A cobalt interstitial defect in alpha-AlF3 (R-3c, rhombohedral) was studied in r2SCAN with HSE06 band edges (remark: a lower state may be missing; an unsure finite-size correction), where its zero-phonon line for electron capture in charge state +2 equals 5.27 eV, its Franck–Condon shift for electron capture at charge +2 equals 1.51 eV, its mean phonon energy ħω for electron capture at q = +2 equals 68 meV, its lower bound on the Huang–Rhys factor S for electron capture in charge state +2 equals 22.1, its classical activation energy for non-radiative electron capture by a centre of charge +2 equals 2.34 eV and its 300 K emission peak width (FWHM) for capture of a CBM electron by the +2 charge state equals 0.81 eV.
Within r2SCAN+rVV10, the reaction Si-C + HF → Si-F + H-C of one molecule with one Si-C bond in hydrogenated amorphous silicon carbonitride (a-SiCN:H, 21 at.% H, Si46N32C26H28 cell) (at one 1.91 Å bond picked as typical, with the attacked Si bonded to 2 N and 2 C, and the leaving C to 4 Si at angles of 98°, 118° and 137° to the bond, before the molecule comes) (remark: the glass is a bond-switching model) is found to have a Bader charge on the attacked Si atom of 2.79 e and a leaving C Bader charge of -2.70 e.
a 4-layer stack of MoS2 in AbA BaB AcA CaC stacking (sites lettered from the bottom, anions in capitals) was studied in HSE06 on r2SCAN+rVV10 geometries (remark: not checked against measurements), where its fraction of the CBM state localized on layer 1 from the bottom equals 0.00 %, its fraction of the CBM state localized on layer 2 from the bottom equals 100 %, its fraction of the CBM state localized on layer 3 from the bottom equals 0.00 % and its fraction of the CBM state localized on layer 4 from the bottom equals 0.00 %.
Within r2SCAN-D4//ωB97X-D3(BJ), gaseous Hf(NMe2)2 (name: bis(dimethylamido)hafnium) (remark: not checked against measurements; more diffuse functions might bind the anion more; the ion is at best metastable) is found to have an adiabatic electron affinity of 0.25 eV and an anion VDE of 0.26 eV.
Within r2SCAN+rVV10, In-doped anatase TiO2 with 1 In on the Ti sublattice and 1 H at interstitial sites per 8 f.u. (lowest-energy config. found, stress σ = 0) (remark: this method missed its lab check; these methods wrongly put other TiO2 phases below rutile) is found to have an E_rel (rutile reference) of 46.7 meV per formula unit.
polar orthorhombic Hf0.5Zr0.5O2 (space group 29) with cation-site Al at 6.25% and compensating O vacancies on 1.56% of the O sublattice (epitaxially strained to the (111) plane of the polar phase at +1% biaxial strain, in its own lowest-energy orientation, single Hf15Zr15Al2O63 SQS) was studied in DFT (LDA) (remark: not checked against measurements), where its smallest of the three pseudocubic lattice parameters equals 4.991 Å, its middle pseudocubic lattice parameter equals 5.010 Å and its longest pseudocubic lattice constant equals 5.205 Å.
gaseous Zr(OiPr) (name: isopropoxozirconium) was studied in ωB97M-V//ωB97X-D3(BJ), where its ΔE_relax (cation, neutral geometry → cation geometry) equals -0.06 eV and its energy of the relaxed anion relative to the anion at the neutral geometry equals -0.11 eV.
Within HSE06 on r2SCAN geometries, a Zn atom (bonded to 4 O; 2.65 Å from the defect) at interstitial H (charge -1; as H on metal; nearest metals Zn at 1.7 Å, Zn at 1.7 Å, Zn at 2.7 Å, In at 2.9 Å and Zn at 3.0 Å) in amorphous mixed oxide of indium, gallium and zinc in the atomic proportions 1:1:2 (remark: such values missed their lab check; a learned potential made the glass; usually not the lowest form at this charge) is found to have a ⁶⁷Zn NMR quadrupolar coupling parameter C_Q of 24.9 MHz.